Computed values

Calculations on a neutral In-on-Sr antisite in tetragonal Sr2Mg5In3 in P-4m2 (supercell of 30 atoms) with r²SCAN yield a mean outward shift of the defect site's first shell of neighbours of -0.052 Å and a largest shift of a host atom of 0.288 Å.